Calculated properties

We ran HSE06 on Si on B's site next to interstitial H in h-BN in P63/mmc (at the measured lattice, charge +1, spin 1/2, about Cs symmetry, nucleus: B with 3 N at 1.42 to 1.47 Å, 2.65 Å from the atom with the most spin, mean of 2 alike) (remark: this charge is never the stable one) and found that its ¹¹B quadrupolar coupling constant CQ is 3.70 MHz, its asymmetry parameter of the electric-field-gradient (EFG) tensor is 0.14, its atomic spin population (Voronoi partitioning) is 0.007 electrons and its p contribution to the site's PAW-sphere spin magnetisation is 0.003 electrons.